Computed values

crystal; symmetry; case; method; result; observed
BH₃; P6₃/m, no. 176; -; r2SCAN+rVV10; "D_calc 0.62 g/cm³; E_compound − E_competing phases 260 meV atom⁻¹; cohesive energy per atom 3.12 eV/atom"; BH3 (phase not stated): density = 0.578 g/cm³ (90 K)
CsFeGeO₄; I4̄, no. 82; -; r2SCAN meta-GGA; "D_calc 3.94 g/cm³; E_compound − E_competing phases 45 meV atom⁻¹; cohesive energy per atom 4.75 eV/atom"; -
UFeCoSi2; P4/nmm; no spin; r2SCAN meta-GGA; "D_calc 9.63 g/cm³; cohesive energy per atom 5.25 eV/atom; DOS at EF 1.011 per eV per atom"; -
ZnGaZrN₃; R3m, no. 160; -; r2SCAN+rVV10; "D_calc 6.23 g/cm³; E_compound − E_competing phases 16 meV atom⁻¹; cohesive energy per atom 5.19 eV/atom"; -
Co₃Ni₂Rh; Amm2, no. 38; -; r2SCAN+rVV10; "D_calc 9.84 g/cm³; cohesive energy per atom 5.11 eV/atom; DOS at EF 0.62 per eV per atom"; -
Sr₂MgSb₂; Ibam, no. 72; -; DFT (PBE); "D_calc 4.29 g/cm³; cohesive energy per atom 2.93 eV/atom"; -
KFeS₂; C2, no. 5; -; r2SCAN meta-GGA; "D_calc 2.66 g/cm³; cohesive energy per atom 3.77 eV/atom"; KFeS2 (C2/c): density = 2.56 g/cm³
YMnFeO4; C2/m; -; r2SCAN meta-GGA; "D_calc 4.97 g/cm³; E_compound − E_competing phases 28 meV atom⁻¹; cohesive energy per atom 5.89 eV/atom"; -